When MnCdSe2 in R-3m is calculated with optPBE-vdW, the DOS near EF (about ±0.2 eV) is 0.454 states/eV per atom, the Fermi velocity averaged over the Fermi surface is 2.959 10⁵ m/s, the spin polarisation in the vicinity of the Fermi level is -24.32 % and the maximum spin magnetic moment on a single atom is 2.959 μB.
We ran optB86b-vdW on Sn₃ZnSe₄ in Amm2, #38 (lattice fixed to that of Cd₃ZnSe₄) and found that its DOS near EF (about ±0.2 eV) is 0.249 states/eV per atom.
When VWRh₆ in P4/mmm, #123 is calculated with r2SCAN, the DOS near EF (about ±0.2 eV) is 0.626 states/eV per atom.
We ran r2SCAN on WTi₂MoC₄ in R3m, #160 and found that its DOS near EF (about ±0.2 eV) is 0.340 states/eV per atom.
When NbZn in P21/m is calculated with optB88-vdW, the DOS near EF (about ±0.2 eV) is 0.648 states/eV per atom.
We ran PBEsol on Mn₃FeNi₂ in P4/mmm, #123 (under biaxial strain of -3% in the (110) plane) and found that its DOS near EF (about ±0.2 eV) is 1.011 states/eV per atom, its spin polarisation in the vicinity of the Fermi level is 8.71 %, its maximum spin magnetic moment on a single atom is 3.253 μB, its E_strain is 24.97 meV atom⁻¹ and its average in-plane stress (tensile positive) is -12.51 GPa.
We ran rVV10+SOC on Cd2Fe3Si in R-3m and found that its DOS near EF (about ±0.2 eV) is 0.794 states/eV per atom, its maximum spin magnetic moment on a single atom is 2.051 μB and its largest magnitude of the atomic orbital moment μL is 0.066 μB.
When ZrMo3C4 in I4/mmm (on the lattice of ZrTa3C4) is calculated with GAM, the DOS near EF (about ±0.2 eV) is 0.611 states/eV per atom.
We ran LDA on Cd4HgO5 in I4/m and found that its DOS near EF (about ±0.2 eV) is 0.165 states/eV per atom, its Voigt–Reuss–Hill shear modulus is 50.66 GPa, its Hill Young's modulus EH is 137.6 GPa, its C11 is 235.9 GPa, its C12 is 127.2 GPa and its C13 is 119.0 GPa.
We ran HISS on Sc2ZrIn in P4/mmm and found that its DOS near EF (about ±0.2 eV) is 0.694 states/eV per atom and its Fermi velocity averaged over the Fermi surface is 4.063 10⁵ m/s.
We ran HSE06 on full-Heusler MnCo₂Sn (-1.5% [110] uniaxial strain) and found that its DOS near EF (about ±0.2 eV) is 0.586 states/eV per atom, its spin polarisation in the vicinity of the Fermi level is -61.46 % and its maximum spin magnetic moment on a single atom is 4.083 μB. In the lab, unstrained MnCo2Sn (L2_1, Fm-3m) shows an ordered moment of 4 μB (for Mn).
When LuCo₂Ge₂ in I4/mmm, #139 (-3% [001] uniaxial strain) is calculated with MS-B86bl, the DOS near EF (about ±0.2 eV) is 0.544 states/eV per atom.
We ran r2SCAN on Ti₂Al in P6₃/mmc, #194 and found that its DOS near EF (about ±0.2 eV) is 1.025 states/eV per atom.
We ran BLYP on Zr₃SnO in Pm3̄m, #221 and found that its DOS near EF (about ±0.2 eV) is 1.487 states/eV per atom.
When Lu₂N in R3̄m, #166 (lattice fixed to that of Sc₂N) is calculated with mBEEF, the DOS near EF (about ±0.2 eV) is 0.510 states/eV per atom and the Fermi velocity averaged over the Fermi surface is 4.246 10⁵ m/s.
We ran r2SCAN-L on RuSi in Cmcm (on the lattice of PtSi) and found that its DOS near EF (about ±0.2 eV) is 0.945 states/eV per atom and its Fermi velocity averaged over the Fermi surface is 3.688 10⁵ m/s.